Simulation summary

Crystal & Space group & Functional & Remark & Result \\
\hline
AlNi$_{3}$O$_{6}$ & R3, rhombohedral & r2SCANh & the magnetic order is undecided & maximum local moment m$_{max}$ 1.61 μ_B; μ_0M_s 0.00 T \\
ErSiTa & P4/nmm, tetragonal & DFT (PBEsol) & 4f moments left out; the magnetic order is undecided & maximum local moment m$_{max}$ 0.12 μ_B; μ_0M_s 0.08 T; magnitude of the spin polarization at the Fermi level 7 % \\